hafnium zirconium titanium nitride HfZr<sub>2</sub>Ti<sub>5</sub>N<sub>8</sub> (R3m), oxygen incorporated on the nitrogen sublattice (site 6 of 8), 12.5% O by WC -> density of states within about 0.4 eV of the Fermi level 0.412 states/eV per atom
AuIn2 (Fm-3m), Bi substituting for In, 1 in 16 by HSE12s -> density of states within about 0.4 eV of the Fermi level 0.309 states/eV per atom
Cu2C3S3 (P-1) by HISS (remark: doubtful: the average over energy may be far from the value at the Fermi level itself, and can even change the other way) -> density of states within about 0.4 eV of the Fermi level 0.076 states/eV per atom
La3Te2S (P-3m1), neutral La vacancy (next to 6 Te), 24-atom cell by r2SCAN+SOC -> density of states within about 0.4 eV of the Fermi level 0.512 states/eV per atom